Within r²SCAN+rVV10, a loss peak (mostly the O-H stretch of OH bonded to Hf and Si) in the infrared difference spectrum (after less before, reacting groups only, field normal to the surface, 20 cm-1 line width) of the step Hf-O-H* + GaMe3 → Hf-O-GaMe2* + CH4 (earlier: HfCl4 binds at O-H and loses Cl as HCl, then H2O replaces the grafted group's Cl with OH, releasing HCl (three times)) on (101)-oriented alpha-cristobalite SiO2 with 4.9 Q3 Si-OH surface sites per nm² (in-plane cell area of 1.6 nm²) (remark: such values missed their lab check in r2SCAN+rVV10; the product may have lower forms) is found to have a harmonic wavenumber of 3693 cm-1.